| compound | case | functional | remark | result |
|---|---|---|---|---|
| Mg substituting for Hf in amorphous Hf41Si11N48 | average over sites | r2SCAN | not checked against measurements; a learned potential made the glass; sites were chosen for an easy hop of the host's atom | binding energy of the solute–V_Hf pair at neighbouring sites (positive = bound) -0.37 eV; energy barrier for hopping into an adjacent Hf vacancy 0.50 eV; Q − Q_self for the vacancy hop, with Hf as the self-diffusing atom (barrier difference less binding) -1.13 eV |
| Zn substituting for Hf in amorphous Hf41Si11N48 | average over sites | PBEsol on r2SCAN geometries | not checked against measurements; a learned potential made the glass; some hops differ from the host atom's; only 2 sites gave a value; sites were chosen for an easy hop of the host's atom | binding energy of the solute–V_Hf pair at neighbouring sites (positive = bound) -0.48 eV; Q − Q_self for the vacancy hop, with Hf as the self-diffusing atom (barrier difference less binding) -1.31 eV |
| Rh on Hf's site in amorphous Hf41Si11N48 | mean over sites | r2SCAN | not checked against measurements; a learned potential made the glass; some hops don't start from their lowest state; only 1 site gave a value; sites were chosen for an easy hop of the host's atom | binding energy of the solute–V_Hf pair at neighbouring sites (positive = bound) -0.39 eV; Q − Q_self for the vacancy hop, with Hf as the self-diffusing atom (barrier difference less binding) -0.61 eV |